Computed values

Within DD-PBE0 on r2SCAN geometries, an extra Y atom in amorphous Si4O5N2 (charge +2, Fermi level at mid-gap, mean over cells' lowest sites) (remark: not checked against measurements; a learned potential made the glass) is found to have an E_sol vs. isolated Y atom of -4.78 eV. Within HSE06 on r2SCAN geometries, an O atom (bonded to 2 In, 1 Ga and 1 Zn; 3.95 Å from the defect) at interstitial H (charge -1; as a hydroxyl; nearest metals Zn at 2.5 Å, Ga at 2.5 Å, In at 2.8 Å, Zn at 2.8 Å and In at 3.0 Å) in amorphous mixed oxide of indium, gallium and zinc in the atomic proportions 2:2:1 (remark: such values missed their lab check; a learned potential made the glass; metals trap two of the electrons, and in HSE06 such forms are almost never as stable as charge +1) is found to have a ¹⁷O quadrupole coupling constant (C_Q) of -2.84 MHz.